Simulation summary

Q: What does PW91 give for a freestanding sheet of nickel oxide?
A: The electronic density of states near the Fermi level (within about 0.2 eV) is 0.659 states/eV per atom, the spin polarization near EF is -45.50 % and the largest on-site spin moment is 0.939 Bohr magnetons.

Q: What does DFT-r2SCAN give for NbW2 (space group I4/mmm) (-0.8% biaxial strain in the (001) plane)?
A: The electronic density of states near the Fermi level (within about 0.2 eV) is 0.400 states/eV per atom.

Task: estimate the PBE+rVV10L result for TaCu (space group C2/m) (+2% biaxial strain in the (010) plane).
Answer: electronic density of states near the Fermi level (within about 0.2 eV) 0.748 states/eV per atom

Task: estimate the DFT-PBE result for Fe6PtGe (space group P4/mmm) (-1.6% uniaxial strain along [001]).
Answer: electronic density of states near the Fermi level (within about 0.2 eV) 0.757 states/eV per atom, spin polarization near EF -31.23 %, largest on-site spin moment 2.612 Bohr magnetons, energy difference ΔE with respect to the unstrained lattice 0.438 meV atom⁻¹ and longitudinal stress in uniaxial tension (+) or compression (−) -0.758 GPa